[r2SCAN meta-GGA] antiperovskite Ca3SbN, at 300 K: frequency at which the normalised accumulated lattice thermal conductivity reaches 50% = 82 1/cm, frequency at which the normalised accumulated lattice thermal conductivity reaches 90% = 244 1/cm
[r2SCAN meta-GGA] Ag2MgF8 (P21/c), at 600 K: frequency at which the normalised accumulated lattice thermal conductivity reaches 50% = 43 1/cm, frequency at which the normalised accumulated lattice thermal conductivity reaches 90% = 191 1/cm
[r2SCAN+rVV10] K3GeSe3 (#12), at 300 K: frequency at which the normalised accumulated lattice thermal conductivity reaches 50% = 29 1/cm, frequency at which the normalised accumulated lattice thermal conductivity reaches 90% = 113 1/cm
[r2SCAN+U+rVV10] Mn3PtO8 (#166), at 600 K: frequency at which the normalised accumulated lattice thermal conductivity reaches 50% = 92 1/cm, frequency at which the normalised accumulated lattice thermal conductivity reaches 90% = 248 1/cm